Simulation summary

Q: What does HSE06 on r²SCAN geometries give for an In atom (bonded to 6 O; 3.29 Å from the defect) at interstitial H (charge +1; as a hydroxyl; nearest metals Ga at 2.3 Å, Ga at 2.5 Å, Ga at 2.6 Å, Ga at 2.7 Å and Ga at 2.9 Å) in amorphous In-Ga oxide (In:Ga = 1:5) (remark: such values missed their lab check, which had only other elements; a learned potential made the glass)?
A: The ¹¹⁵In C_Q is 225 MHz.

Q: What does RPBE//rev-vdW-DF2 give for the reaction SiH3Cl* → SiH3* + Cl* on Si-terminated NbSi2(10-12) precovered with 5.2 I per nm² (1.53 nm² cell) (remark: the layer rearranges into a higher form than its reference, and a lower one may exist; an adsorbed state may be short-lived; the saddle has no imaginary mode on a rigid slab; the surface itself rearranges)?
A: The reverse activation barrier from the separately adsorbed products is 1.25 eV.

Q: What does G0W0@ωB97X-D3(BJ)//ωB97X-D3(BJ) give for gaseous Co(CO)2(NO)(py) (name: dicarbonyl(nitrosyl)(pyridine)cobalt) (remark: not checked against measurements; spin-contaminated)?
A: The binding energy of occupied level 37 counted down from the HOMO, degenerate levels counted once is 33.6 eV and the binding energy of occupied level 38 counted down from the HOMO, degenerate levels counted once is 34.6 eV.

Q: What does HSE06 on r²SCAN geometries give for an In atom (with a share of the trapped electrons; neighbours O at 2.05, 2.10 and 2.13 Å; nearest metal In at 2.75 Å; 1.56 Å from the defect) at an O vacancy with one H 2.5 Å away (charge -1; as H on metal; the missing O was bonded to 3 In; the metals nearest to the vacant site are In at 1.6 Å, In at 1.9 Å, In at 2.2 Å, Ga at 3.2 Å and In at 3.5 Å) in In-Ga-O in the amorphous phase (In:Ga at. ratio 1:1) (remark: such values missed their lab check, which had only other elements; a learned potential made the glass; metals trap two of the electrons, and in HSE06 such forms are almost never as stable as charge +1)?
A: The ¹¹⁵In C_Q is -273 MHz and the quadrupolar asymmetry parameter η$_{Q}$ is 0.58.

Q: What does r²SCAN+rVV10 give for the band of the Si-H stretch of SiH bonded to Ge and two Si (one mode per cell) beside the reacting site before the step BH3(g) → BH2* + H* (at two bonded surface atoms (bare Ge and bare Ge)) on H-terminated Si(110) (apart from the reaction site) (1.3 nm² per periodic cell) (remark: not checked against measurements)?
A: The IR intensity per cell from the dynamic dipole normal to the surface is 10 km/mol.

Q: What does r²SCAN+rVV10//rev-vdW-DF2 give for the reaction Ru(Me-amd)2(CO)2* → Ru(CH3NC(CH3)NCH2)(Me-amd)(CO)2* + H* on Ru(10-15) precovered with 11.8 H per nm² (1.69 nm² cell, Me-amd: N,N'-dimethylacetamidinate) (remark: the same calculation in rev-vdW-DF2 missed its lab check on clean surfaces' barriers; it binds differently on the clean surface)?
A: The transition-state destabilisation relative to the clean surface, both energies referenced to the gas (positive = less stable) is 1.58 eV.

Task: estimate the HISS result for F_i in the interfacial region of Si$_{4}$O$_{5}$N$_{2}$ on Si(001) (depth of 0.6 Å in amorphous Si$_{4}$O$_{5}$N$_{2}$ from interface 2, 1 Si neighbor(s) in charge state +1, 1 Si neighbor(s) in charge state -1) (remark: one site in one model; includes a wider rearrangement of the stack; its rebonding leaves an atom further out short of a bond; the same calculation in HSE06 missed its lab check).
Answer: E$_{t}$ − E$_{v}$ (+1/0), Si 0.84 eV

Task: estimate the DFT-r2SCAN result for Bi$_{\mathrm{La}}$ in hexagonal La$_{2}$O$_{3}$ (net magnetization 0 μB (q = +2), 1 μB (q = +1)) (remark: one charge is never the lowest (negative U); the host also self-traps holes; such energies were too low in their lab check).
Answer: vertical photoionization energy for hole emission from charge state +2 2.46 eV

Task: estimate the r²SCAN on r²SCAN+rVV10 geometries result for one N2 molecule in glassy LaAlO$_{3}$ (most stable location in one simulation box, center-to-nearest-atom distance in undisturbed glass: 2.43 Å, shortest contact: N···O 2.57 Å) (remark: not checked against measurements; a learned potential made the glass; bonds of the glass change).
Answer: solution energy (relative to the free gas, negative if bound) 1.36 eV

Q: What does HSE06 ΔSCF on r²SCAN geometries give for a Ga atom (neighbours O at 1.83, 1.83 and 1.86 Å; H at 1.63 Å; nearest metal Zn at 3.07 Å; 1.63 Å from the defect) at interstitial H (charge -1; as H on metal; nearest metals Ga at 1.6 Å, Zn at 1.8 Å, Ga at 3.0 Å, Ga at 3.1 Å and Ga at 3.2 Å) in Ga-Zn-O in the amorphous phase (Ga:Zn at. ratio 2:1) (remark: not checked against measurements; a learned potential made the glass; usually not the lowest form at this charge; includes a lasting rearrangement of the glass; without the cell's charged background, about 0.2 eV higher per unit of positive charge)?
A: The Ga 2p binding energy relative to the average for gallium in the defect-free film is 0.05 eV.

Task: estimate the r²SCAN molecular dynamics result for one impact of a neutral 25 eV Kr atom on bare Mo(110) (incident along the normal, aimed at a point 0.1 Å from the highest Mo atom, on a line that passes 0.10 Å from Mo at the top and 1.47 Å from Mo 2.1 Å below the top, slab at 0 K, depths below the host's highest atom, negative above it) (remark: one trajectory, not a mean).
Answer: ΔPE at 79.9 fs 10.63 eV, ΔPE at 119.8 fs 16.68 eV, ΔPE at 155 fs 18.34 eV, ΔPE at 191 fs 14.25 eV, ΔPE at 231.3 fs 8.52 eV and ΔPE at 690 fs 6.77 eV

Q: What does r²SCAN+rVV10 give for Rh(111) slab, initially bare, with O surface coverage of 24.1 atoms per square nanometre (0.75 nm² slab cell) (remark: a rebuilt layer, which a real surface needn't reach; from a provisional projection; r2SCAN+rVV10's magnetism here may be an artefact)?
A: The average ICOHP per intact Rh–Rh back bond before the surface is modified, for a lifted surface Rh that goes on to bind 4 added O is -1.31 eV and the modified-surface mean ICOHP for the intact backbonds to Rh at a lifted surface Rh atom that binds 4 of the introduced O atoms is -0.79 eV.

Q: What does rev-vdW-DF2 with HSE06 band edges give for C on S's site in zinc-blende ZnS [F-43m] (with the pure elements as reservoirs) (remark: not checked against measurements)?
A: The defect formation energy with E$_{F}$ halfway between the VBM and CBM is 5.38 eV and the ground-state defect charge for E$_{F}$ − E$_{V}$ = E$_{g}$/2 is -1 e.

Q: What does DFT-r2SCAN give for Ge_3≡Ge• + Cl near the HfO$_{2}$/Ge(001) interface (0.4 Å inside the Ge from interface 1, where its top (001) surface meets HfO$_{2}$) (remark: one site in one model; the site was built around H, so may be tight; a lower structure may be missing; not checked against measurements)?
A: The dissociation energy for release of a free Cl atom, defect charge q = 0 in both initial and final states is 2.06 eV, the dissociation energy to release a free Cl atom with the Fermi level at the VBM of Ge (positive if bound) is 1.98 eV, the E$_{bind}$ (isolated Cl atom reference, E$_{F}$ = E$_{V}$ + E$_{g}$/2 of Ge, > 0 if bound) is 1.85 eV and the E$_{bind}$ (isolated Cl atom reference, E$_{F}$ = E$_{CBM}$(Ge), > 0 if bound) is 1.72 eV.

Q: What does r²SCAN+rVV10 give for a wurtzite-phase Al$_{0.67}$Sc$_{0.33}$N(0001) layer between two platinum (111) contacts held at the same potential (8 cation planes thick, ordered alloy with zigzag chains of the rarer cation, fcc Pt strained to fit the film, abrupt single-domain model, with 1 N removed and 1 O added for each outermost cation at its top interface, at the bottom electrode) (remark: this method missed its lab check; a band edge is near the Fermi level in r2SCAN+rVV10, so carriers may spill into the film; includes any change in the interface's bonding)?
A: The switching-induced shift of the electron injection barrier (P away from minus toward the electrode) is -0.63 eV and the effective screening length λ$_{eff}$ is -0.028 angstrom.

Task: estimate the r²SCAN+rVV10 result for a shorted capacitor of polar (Pca21) Hf0.5Zr0.5O2 (001) between W(110) electrodes (8 cation planes thick, ordered alloy, bcc W strained to fit the film, abrupt single-domain model, polarization counted from cubic fluorite, with V in place of all the outermost cations and 1/2 O added for each outermost cation at its top interface, at the top electrode) (remark: this method missed its lab check; sensitive to spin; includes any change in the interface's bonding).
Answer: switching-induced shift of the electron injection barrier (P away from minus toward the electrode) -0.49 eV and effective screening length λ$_{eff}$ -0.036 angstrom

Task: estimate the DFT-r2SCAN result for amorphous Ta$_{75}$Si$_{25}$ with one added In atom (geometry-optimized from the largest cavities, site average) (remark: a learned potential made the glass).
Answer: atoms-in-molecules (AIM) charge on In at the saddle of the easiest diffusion jump -0.43 e, volume enclosed by the zero-flux surfaces around In at the lowest-barrier hop's saddle point 18.6 Å^3, μ(In) at the saddle point, lowest-barrier hop 0 Bohr magnetons and d$_{NN}$(In) at the saddle point of the lowest-barrier hop 2.55 angstrom

Q: What does DFT-r2SCAN give for O trapped at a vacancy of Si in CoSi2 [Fm-3m] (O next to 1 Si and 2 Co)?
A: The lowest of the three local vibrational mode energies of O (host atoms fixed) is 23 meV, the intermediate ħω of the three localized O modes in a rigid host lattice is 70 meV and the ħω_max of the three O modes (fixed host) is 75 meV.

Task: estimate the TASK result for a Ga vacancy near the interface of Al2O3 on As-terminated In0.5Ga0.5As(001) (5.4 Å into the In0.5Ga0.5As from interface 1, the upper As-terminated (001) face of In0.5Ga0.5As against Al2O3) (remark: one site in one model; the defect moves or rebonds away from this site; the same calculation in HSE06 missed its lab check).
Answer: +1/-3 trap level above the In$_{0.5}$Ga$_{0.5}$As valence band edge 0.44 eV

Task: estimate the rev-vdW-DF2 result for an ordered monolayer of the alcohol C8H18O (R-OH → RO* + ½ H2, R = octyl) on adsorbate-free Ta(110) surface (5.21 molecules/nm², 2 per cell) (remark: not checked against measurements).
Answer: grafting energy per molecule from the vapour onto the ungrafted surface (favourable when negative) -2.66 eV, reaction energy per unit area relative to the uncoated surface and gas-phase molecules (negative = favorable) -13.9 eV/nm² and WF of the uncoated surface 5.00 eV

Q: What does DFT-HSE06 give for Mg on C's site next to Si on C's site in C [Fd-3m] (charge -1, spin 1/2, about Cs symmetry, nucleus: C with 4 C at 1.51 to 1.55 Å, 4.41 Å from the atom with the most spin, mean of 2 alike)?
A: The ¹³C isotropic hyperfine parameter a$_{iso}$ is 13.7 MHz, the axial component b of the carbon-13 hyperfine tensor (A∥ = a + 2b) is 1.06 MHz, the Voronoi spin population of the atom is 0.011 electrons, the site-projected net spin of s character (PAW sphere) is 0.002 electrons and the p-orbital spin population in the atom's PAW sphere is 0.004 electrons.

Task: estimate the r²SCAN+rVV10 result for the reaction Se-Se + CH3OH → Se-OCH3 + H-Se of one molecule with one Se-Se bond in amorphous GeSe2 (at one 2.36 Å bond picked for a low transition state, with the attacked Se bonded to 1 Ge and 1 Se, and the leaving Se to 1 Se and 1 Ge at an angle of 101° to the bond) (remark: a learned potential made the glass; a higher saddle may lie on the way).
Answer: change in zero-point energy from the isolated gas molecule and empty glass to the transition state -0.10 eV

Q: What does rev-vdW-DF2//r²SCAN+rVV10 give for the etch step (*O)3Si(OH) + HF(g) + NH3(g) → (*O)3SiF + H2O(g) + NH3(g) (HF replacing OH, with NH3 as the proton's relay) on amorphous SiO2 with 2.1 OSiMe3 and 2.1 OH per nm² (at the Si that starts bonded to O at 1.60, O at 1.61, O at 1.62 and O at 1.65 Å, whose 1.62 Å bond breaks, 1.45 nm² cell) (remark: not checked against measurements; a proton is already shared or passed in the adsorbed state; one patch of a glass that a learned potential made; one site of one small amorphous model)?
A: The co-adsorption energy of the two reactant molecules (negative if bound) is -1.44 eV.

Q: What does DD-PBE0 on HSE06 geometries give for Ni on Ti's site in rutile TiO2 [P42/mnm] (charge -1, spin 1/2, about C2h symmetry)?
A: The summed spin population Σρ(Ni) is 0.88 electrons, the summed spin population Σρ(O) is 0.03 electrons and the summed spin population Σρ(Ti) is 0.10 electrons.